| formula | symmetry | system | functional | result |
|---|---|---|---|---|
| anti-ThCr2Si2-type BiGd₂O₂ | - | - | r2SCAN+rVV10 | density 9.00 g/cm³; energy above competing phases -104 meV/atom; cohesive energy 6.28 eV/atom; states at Fermi level 0.12 per eV per atom |
| ZnSrO₂ | Pnma | neutral strontium monovacancy, Sr-rich chemical potentials | DFT (r2SCAN) | formation energy 8.02 eV |
| Sc₆MgS₈ | P1̄ | - | RPBE | adsorption energy of CO by RPBE -0.52 eV |
| columbite-type MgV2O6 | Pbcn | interstitial N | DFT (r2SCAN) | volume that one added N atom takes up 16.3 Å³; change of the cell's net moment with one N atom added 3 μB |